## pristine (111) facet of Al, ordered monolayer of the thiol C12H26S (R-SH → RS* + ½ H2, R = dodecyl), molecular coverage 4.84 nm⁻², 1 per periodic cell
rev-vdW-DF2 results
remark: this kind of calculation missed its lab check
film thickness from the topmost atom of the uncoated substrate to the topmost atom of the monolayer, ignoring hydrogen: 14.9 angstrom

## pristine (111) facet of Ir, ordered monolayer of the amine C8H19N (R-NH2 → RNH2*, R = octyl), molecular coverage 5.24 nm⁻², 1 per periodic cell
rev-vdW-DF2 results
remark: this kind of calculation missed its lab check
film thickness from the topmost atom of the uncoated substrate to the topmost atom of the monolayer, ignoring hydrogen: 12.0 angstrom

## bare WC(0001), ending in W, ordered monolayer of the phosphonic acid C6H7O3P (R-PO(OH)2 → RPO3H* + ½ H2, R = phenyl), molecular coverage 4.55 nm⁻², 2 per periodic cell
rev-vdW-DF2 results
remark: this kind of calculation missed its lab check
film thickness from the topmost atom of the uncoated substrate to the topmost atom of the monolayer, ignoring hydrogen: 7.3 angstrom